First-principles data

Calculations on Au_Si in zinc blende Si0.5Ge0.5 (spin-1/2 center in the ordered alloy, 0 charge state, symmetry close to Cs) with DD-PBE0 on HSE06 geometries (remark: not the lowest state that a search found; the ground state is unsure; sensitive to the k-mesh) yield an integrated spin density summed over all Au sites of 0.15 electrons, an integrated spin density summed over all Ge sites of 0.55 electrons and an integrated spin density summed over all Si sites of 0.30 electrons.

Calculations on Au_i in wurtzite GaN (P63mc) (q = +2, S = 1/2, approximate Cs symmetry) with r2SCAN on HSE06 geometries yield an integrated spin density summed over all Au sites of 0.11 electrons, an integrated spin density summed over all Ga sites of -0.01 electrons and an integrated spin density summed over all N sites of 0.91 electrons.

With DD-PBE0 on HSE06 geometries, we obtain for Au_i in 4H-SiC (4H structure, spin-1/2 center with net charge +2 and roughly Cs symmetry) an integrated spin density summed over all Au sites of 0.16 electrons, an integrated spin density summed over all C sites of 0.73 electrons and an integrated spin density summed over all Si sites of 0.10 electrons.